When the reaction O-H* + RuCpEt(CO)2 → O-RuEt(CO)2* + CpH (RuCpEt(CO)2 = dicarbonyl(cyclopentadienyl)(ethyl)ruthenium) at a full inhibitor layer of (dimethylamino)trimethylsilane (bound by SiMe3(NMe2) + H* → SiC3H9* + C2H7N; 0.7 per nm²) on methylated amorphous SiO₂ as a model for SiOCH, with 2.8 Si–CH₃ nm⁻² and 1.4 OH nm⁻² (slab cell with a surface area of 1.45 nm²) is calculated with r²SCAN+rVV10 (remark: one patch of a glass that a learned potential made; the slab may have a lower form), the reacting H-C distance at the transition state is 1.32 angstrom, the reacting Ru-O distance at the transition state is 2.10 angstrom, the reacting O-H distance at the transition state is 1.31 angstrom, the reacting ruthenium–carbon distance at the transition state, shortest of 5 is 2.43 angstrom and the reacting Ru-C distance at the transition state, longest of 5 is 3.28 angstrom.
We ran r²SCAN+rVV10 on the reaction O-H* + Ru(tmm)(CO)3 → O-Ru(CO)3(tmm·H)* (Ru(tmm)(CO)3 = tricarbonyl(trimethylenemethane)ruthenium) at a full inhibitor layer of acetic acid (bound by AcOH + OH* → C2H3O2* + H2O; 3.4 per nm²) on amorphous WO₃ with an OH density of 4.1 nm⁻², as a model of native W oxide (slab cell with a surface area of 1.46 nm²) (remark: an unconfirmed saddle; one patch of a glass that a learned potential made) and found that its reacting H-C distance at the transition state is 1.39 angstrom, its reacting Ru-O distance at the transition state is 3.37 angstrom, its reacting O-H distance at the transition state is 1.31 angstrom and its reacting Ru-C distance at the transition state is 2.36 angstrom.
When the reaction O-H* + Mo(MeCp)(CO)2(NO) → O-Mo(CO)2(NO)* + MeCpH (Mo(MeCp)(CO)2(NO) = dicarbonyl(methylcyclopentadienyl)(nitrosyl)molybdenum) at a full inhibitor layer of acetylacetone (enol) (bound by Hacac + OH* → C5H7O2* + H2O; 3.6 per nm²) on a-Al₂O₃ with a surface OH coverage of 7.2 per nm² (slab cell with a surface area of 1.11 nm²) is calculated with r²SCAN+rVV10 (remark: a surface atom is drawn up, over an unknown barrier; an unconfirmed saddle; one patch of a glass that a learned potential made; the slab has a lower form), the reacting H-C distance at the transition state is 1.23 angstrom, the reacting Mo-O distance at the transition state is 2.15 angstrom, the reacting O-H distance at the transition state is 1.45 angstrom, the reacting molybdenum–carbon distance at the transition state, shortest of 5 is 2.60 angstrom and the reacting Mo-C distance at the transition state, longest of 5 is 3.91 angstrom.
We ran r²SCAN+rVV10 on the reaction N-H* + Hf(MeCp)2Me(OMe) → N-Hf(MeCp)2(OMe)* + CH4 (Hf(MeCp)2Me(OMe) = methoxo(methyl)bis(methylcyclopentadienyl)hafnium) at a full inhibitor layer of acetic acid (bound by AcOH + NH2* → C2H3O2* + NH3; 4.3 per nm²), less one molecule per cell, on a-Si₃N₄ with 4.3 NH₂/nm² and 4.3 NH/nm² (slab cell with a surface area of 1.16 nm²) (remark: a spectator ligand has slipped on or left its metal; one patch of a glass that a learned potential made; the slab has a lower form) and found that its reacting H-C distance at the transition state is 1.45 angstrom, its reacting Hf-N distance at the transition state is 2.47 angstrom, its reacting N-H distance at the transition state is 1.29 angstrom and its reacting Hf-C distance at the transition state is 2.42 angstrom.
When the reaction O-H* + Ru(tmm)(CO)3 → O-Ru(CO)3(tmm·H)* (Ru(tmm)(CO)3 = tricarbonyl(trimethylenemethane)ruthenium) at a full inhibitor layer of acetic acid (bound by AcOH + OH* → C2H3O2* + H2O; 3.9 per nm²), less one molecule per cell, on a-Ta₂O₅ with a surface OH coverage of 4.7 per nm² (slab cell with a surface area of 1.27 nm²) is calculated with r²SCAN+rVV10 (remark: one patch of a glass that a learned potential made; the slab has a lower form), the reacting H-C distance at the transition state is 1.36 angstrom, the reacting Ru-O distance at the transition state is 3.26 angstrom, the reacting O-H distance at the transition state is 1.40 angstrom and the reacting Ru-C distance at the transition state is 2.34 angstrom.
When the reaction O-H* + Ru(EtCp)2 → O-Ru(EtCp)* + EtCpH (Ru(EtCp)2 = bis(ethylcyclopentadienyl)ruthenium) at a full inhibitor layer of trimethoxy(propyl)silane (bound by Si(nPr)(OMe)3 + H* → SiC5H13O2* + CH4O; 2.3 per nm²), less one molecule per cell, on hydroxylated m-ZrO₂(-111) with 4.5 × 10¹⁴ bridging OH/cm² (slab cell with a surface area of 1.33 nm²) is calculated with r²SCAN+rVV10, the reacting H-C distance at the transition state is 1.33 angstrom, the reacting Ru-O distance at the transition state (shorter of two) is 2.11 angstrom, the larger reactive Ru-O separation at the transition state is 2.19 angstrom, the reacting O-H distance at the transition state is 1.30 angstrom, the reacting ruthenium–carbon distance at the transition state, shortest of 5 is 2.53 angstrom and the reacting Ru-C distance at the transition state, longest of 5 is 3.59 angstrom.